Computed values

* Mg₂HfIr₂Ag [P4/mmm]: GGA-PBEsol resistivity at 300 K of a square wire 8 nm wide, with spin-orbit coupling 12.1 μΩ cm
* Rh₃Sn₂Bi [P6̄2m]: GGA-PBEsol resistivity at 300 K of a square wire 8 nm wide, with spin-orbit coupling 11.6 μΩ cm
* ScHfInN [P6̄m2]: GGA-PBEsol resistivity at 300 K of a square wire 8 nm wide, with spin-orbit coupling 16.6 μΩ cm
* SbPo2Te2 [R-3m]: GGA-PBEsol resistivity at 300 K of a square wire 8 nm wide, with spin-orbit coupling 49.4 μΩ cm